Simulation summary

AlGaSb$_{2}$(001) covered by Na
functional: r2SCAN meta-GGA
interface energy: -1.22 J/m²

rhombohedral AlF$_{3}$(01-12)/cubic SrF$_{2}$(111) stack
functional: r2SCAN+rVV10
work of separation: 0.738 J/m²
shortest distance across: 1.73 Å
interface dipole: 1.91 eV

cubic TiN(100)/cubic BeTe(100) stack
functional: r2SCAN+rVV10
shortest distance across: 1.62 Å
interface dipole: -1.75 eV

Pnma FeB(001) on Pm-3m TbMg(110)
functional: r2SCAN+rVV10
work of separation: 3.49 J/m²
shortest distance across: 2.48 Å
contact potential: 1.02 eV

cubic Cu(111)/tetragonal InGaSb$_{2}$(100) [zincblende (110)] stack
functional: r2SCAN+rVV10
shortest distance across: 2.45 Å
interface dipole: 0.466 eV

Pd3Au on amorphous ZrO2
functional: r2SCAN meta-GGA
remark: a learned potential made the glass; this method failed a lab check: effective work function on HfO₂
effective work function: 4.98 eV

rhombohedral Ni$_{3}$S$_{2}$(10-11)/tetragonal ZnGeP$_{2}$(101) stack
functional: r2SCAN+rVV10
shortest distance across: 2.20 Å
interface dipole: 0.143 eV

TiSi on Ga2AsP(110)
functional: r2SCAN with HSE06 band edges
remark: this method failed a lab check: a barrier's change between two contacts on one III–V crystal; this method failed a lab check: a barrier's change between two nitrides or other such compounds on Si or Ge
electron barrier: 0.848 eV
hole barrier: 0.959 eV